Calculated properties

We ran r²SCAN on As5 Hf1 Y4 (I4/m, No. 87) and found that its yttrium electric field gradient (V<sub>zz</sub>) is 1.81 ×10²¹ V/m², its η of the EFG at Y is 0.13, its hafnium electric field gradient (V<sub>zz</sub>) is 12.9 ×10²¹ V/m², its η of the EFG at Hf is 0.00, its magnitude of the Hf quadrupole coupling constant is 1049 MHz and its highest NQR transition frequency for Hf is 225 MHz. When Ga1 Ho1 (Cmcm, No. 63) is calculated with r²SCAN, the gallium electric field gradient (V<sub>zz</sub>) is 3.33 ×10²¹ V/m², the η of the EFG at Ga is 0.97, the magnitude of the Ga quadrupole coupling constant is 13.8 MHz and the highest NQR transition frequency for Ga is 7.88 MHz. We ran r²SCAN on Ca1 Mg8 Rh4 (I4/mmm, No. 139) and found that its calcium electric field gradient (V<sub>zz</sub>) is 0.91 ×10²¹ V/m², its η of the EFG at Ca is 0.00, its magnitude of the Ca quadrupole coupling constant is 0.894 MHz, its highest NQR transition frequency for Ca is 0.192 MHz, its rhodium electric field gradient (V<sub>zz</sub>) is -15.6 ×10²¹ V/m² and its η of the EFG at Rh is 0.05. We ran r²SCAN on C2 Hf4 Mg1 Sn1 (P-6m2, No. 187) and found that its carbon electric field gradient (V<sub>zz</sub>) is 0.16 ×10²¹ V/m² and its η of the EFG at C is 0.00. We ran r²SCAN+U on Ba2Cu2Cm2Ti2O11 (P4/mmm) and found that its barium electric field gradient (V<sub>zz</sub>) is 4.80 ×10²¹ V/m², its η of the EFG at Ba is 0.00, its magnitude of the Ba quadrupole coupling constant is 27.4 MHz, its highest NQR transition frequency for Ba is 13.7 MHz, its copper electric field gradient (V<sub>zz</sub>) is -10.8 ×10²¹ V/m² and its η of the EFG at Cu is 0.01. We ran r²SCAN+U on NaCoPuCl6 (P-31c) and found that its sodium electric field gradient (V<sub>zz</sub>) is -0.047 ×10²¹ V/m², its η of the EFG at Na is 0.44, its magnitude of the Na quadrupole coupling constant is 0.119 MHz, its highest NQR transition frequency for Na is 0.061 MHz, its cobalt electric field gradient (V<sub>zz</sub>) is 7.99 ×10²¹ V/m² and its η of the EFG at Co is 0.05. We ran r²SCAN on C2 Dy1 K1 O6 (C2/c, No. 15) and found that its potassium electric field gradient (V<sub>zz</sub>) is 0.88 ×10²¹ V/m², its η of the EFG at K is 0.30, its magnitude of the K quadrupole coupling constant is 1.29 MHz, its highest NQR transition frequency for K is 0.655 MHz, its carbon electric field gradient (V<sub>zz</sub>) is 2.90 ×10²¹ V/m² and its η of the EFG at C is 0.24. We ran r²SCAN on Ca8AgN4 (I4/m) and found that its silver electric field gradient (V<sub>zz</sub>) is 5.98 ×10²¹ V/m², its η of the EFG at Ag is 0.00, its nitrogen electric field gradient (V<sub>zz</sub>) is -1.12 ×10²¹ V/m², its η of the EFG at N is 0.81, its magnitude of the N quadrupole coupling constant is 0.552 MHz and its highest NQR transition frequency for N is 0.525 MHz. We ran r²SCAN+rVV10 on C<sub>14</sub>H<sub>14</sub>ClNO<sub>2</sub>S (P-1, No. 2) and found that its nitrogen electric field gradient (V<sub>zz</sub>) is -9.66 ×10²¹ V/m², its η of the EFG at N is 0.33, its magnitude of the N quadrupole coupling constant is 4.77 MHz, its highest NQR transition frequency for N is 3.97 MHz, its sulfur electric field gradient (V<sub>zz</sub>) is 3.57 ×10²¹ V/m² and its η of the EFG at S is 0.26. We ran r²SCAN on Ir1 P1 Se1 (Pbca, No. 61) and found that its phosphorus electric field gradient (V<sub>zz</sub>) is 10.0 ×10²¹ V/m², its η of the EFG at P is 0.05, its selenium electric field gradient (V<sub>zz</sub>) is 13.6 ×10²¹ V/m² and its η of the EFG at Se is 0.23. We ran r²SCAN+rVV10 on Cl6 Na1 Nb1 (P2<sub>1</sub>/c, No. 14) and found that its sodium electric field gradient (V<sub>zz</sub>) is 0.45 ×10²¹ V/m², its η of the EFG at Na is 0.75, its magnitude of the Na quadrupole coupling constant is 1.13 MHz, its highest NQR transition frequency for Na is 0.618 MHz, its niobium electric field gradient (V<sub>zz</sub>) is 1.33 ×10²¹ V/m² and its η of the EFG at Nb is 0.28. When KPbBiSe3 (P21/m) is calculated with r²SCAN+rVV10, the bismuth electric field gradient (V<sub>zz</sub>) is -1.85 ×10²¹ V/m², the η of the EFG at Bi is 0.98, the magnitude of the Bi quadrupole coupling constant is 18.9 MHz and the highest NQR transition frequency for Bi is 2.89 MHz.